tungsten molybdenum sulfide (W2MoS6) [No. 187] / r²SCAN / calculated minimum vertical band gap 1.580 eV
C26H26Br2N2O3 [No. 2] / HISS / calculated minimum vertical band gap 1.745 eV
cesium barium lead telluride (Cs2BaPb2Te4) [No. 12], +3.6% shear deformation between [001] and [010] / evGW0@r2SCAN / calculated minimum vertical band gap 1.628 eV
magnesium tungsten nitride (Mg3WN4) [No. 12], (001) plane strained biaxially by +1%, remaining dimensions unchanged / HSE / calculated minimum vertical band gap 3.811 eV / direction-averaged hole mass m_h (harmonic mean) 0.838 m_0 / strain energy E_s 1.534 meV atom⁻¹ / average in-plane stress (tensile positive) 2.121 GPa